First-principles data

the gas-phase protolysis Sn(CH3)3I + HI → Sn(CH3)2I2 + CH4 by ωB97X-D3(BJ) => Sn-I distance (new bond in the first product) 2.64 Å, Sn-I Mayer bond order (new bond in the first product) 1.01, Hirshfeld charge on the Sn in the first product 0.43 e, H-C distance (new bond in the second product) 1.10 Å, H-C Mayer bond order (new bond in the second product) 1.00